Computed values

According to r2SCAN meta-GGA, the (010) facet of B1 Mn1 Si1 [P2₁/m, no. 11] (thickness t = 7.1 Å) (remark: doubtful) has a D(E) averaged from about 0.2 eV below to about 0.2 eV above EF of 0.292 states/eV per atom, a degree of spin polarisation around EF of 22.89 % and a highest spin magnetic moment among all atomic sites of 2.811 μB.
At the WC level, the (112̄0) facet of Co1 Mo1 Ru2 [P6̄m2, no. 187] (thickness t = 8.1 Å) shows a D(E) averaged from about 0.2 eV below to about 0.2 eV above EF of 1.183 states/eV per atom, a degree of spin polarisation around EF of -16.93 % and a highest spin magnetic moment among all atomic sites of 1.815 μB.